First-principles data

At the r2SCAN level, tetragonal BaRh2Sb2 in I4/mmm shows a net magnetic moment μ of 0.00 μB per atom.
At the r²SCAN+rVV10 level, trigonal Ti3S2Br6 in P-3m1 (NM calculation) shows a calculated band gap of 0.00 eV.
According to r²SCAN+rVV10, BaIn2Te4 in Cccm has an atomic volume of 37.8 Å³/atom.
At the r²SCAN+U level, Ba2Co2O5 in Cc shows an atomic volume of 15.8 Å³/atom.